{"formula": "Y4AlSe2", "sg": "Cmcm", "case": "(110) surface, 7.6 Å film", "xc": "MACE-MPA-0 (machine-learned potential)", "surface energy [J/m²]": 1.0}
{"formula": "(1 1 0)-oriented LiNi2Si surface", "sg": "Fm-3m, cubic", "case": "thickness t = 3.9 Å", "xc": "optB88-vdW", "remark": "doubtful: it includes the strain energy of another functional's geometry", "surface energy [J/m²]": 1.4}
{"formula": "(0 1 0)-oriented Au3In5Sb surface", "sg": "Imm2, orthorhombic", "case": "thickness t = 13.9 Å", "xc": "PBEsol", "surface energy [J/m²]": 0.7}
{"formula": "(1 0 0)-oriented CaMgAg5 surface", "sg": "I-4m2, tetragonal", "case": "thickness t = 3.5 Å", "xc": "PBEsol", "surface energy [J/m²]": 1.1}
{"formula": "(1 0 0)-oriented CdHg4S2Se3 surface", "sg": "Imm2, orthorhombic", "case": "thickness t = 8.5 Å", "xc": "BEEF-vdW", "remark": "doubtful: it includes the strain energy of another functional's geometry", "surface energy [J/m²]": 0.2}
{"formula": "Fe2O3", "sg": "R-3c", "case": "(10-11) surface, 5.8 Å film", "xc": "PBEsol", "surface energy [J/m²]": 1.7, "observed": "Fe2O3 (haematite, R-3c): mean surface energy 1.357 J/m² (surface free energy in vacuo)"}
{"formula": "(11-20)-oriented KCd2Zn2As3 surface", "sg": "R-3m, rhombohedral", "case": "thickness t = 8.4 Å", "xc": "PBEsol", "surface energy [J/m²]": 0.5}
{"formula": "(0 1 0)-oriented Cd2Hg3STe4 surface", "sg": "Cm, monoclinic", "case": "thickness t = 4.5 Å", "xc": "PBEsol", "surface energy [J/m²]": 0.2}
{"formula": "(1 1 0)-oriented MgScIrNi surface", "sg": "F-43m, cubic", "case": "thickness t = 4.4 Å", "xc": "vdW-DF3-opt2", "remark": "doubtful: it includes the strain energy of another functional's geometry", "surface energy [J/m²]": 1.6}
{"formula": "SiS2", "sg": "Pna21", "case": "(110) surface, 13.9 Å film", "xc": "optB88-vdW", "remark": "doubtful: it includes the strain energy of another functional's geometry", "surface energy [J/m²]": 0.8}
{"formula": "(11-20)-oriented AuCu3Sn2Bi2 surface", "sg": "P3m1, trigonal", "case": "thickness t = 6.4 Å", "xc": "PBEsol", "surface energy [J/m²]": 0.8}
{"formula": "In2Te3", "sg": "R-3c", "case": "(10-11) surface, 9.2 Å film", "xc": "PET-MAD-S 1.6 (machine-learned potential)", "surface energy [J/m²]": 0.0}
{"formula": "(0 1 0)-oriented Ti3Ru surface", "sg": "Immm, orthorhombic", "case": "thickness t = 4.4 Å", "xc": "rMS-RPBEl", "remark": "doubtful: it includes the strain energy of another functional's geometry", "surface energy [J/m²]": 2.1}
{"formula": "(1 1 0)-oriented ordered Zr0.5Ti0.5O2 surface", "sg": "I4_1md, tetragonal", "case": "thickness t = 4.7 Å", "xc": "r2SCAN+rVV10", "surface energy [J/m²]": 1.2}
{"formula": "(1 1 0)-oriented Ti2WRh surface", "sg": "P4/mmm, tetragonal", "case": "thickness t = 4.4 Å", "xc": "HSE06", "remark": "doubtful: it includes the strain energy of another functional's geometry", "surface energy [J/m²]": 2.6}
{"formula": "(1 0 0)-oriented CoNi2Cu surface", "sg": "I4/mmm, tetragonal", "case": "thickness t = 7.0 Å", "xc": "PBEsol", "surface energy [J/m²]": 2.5}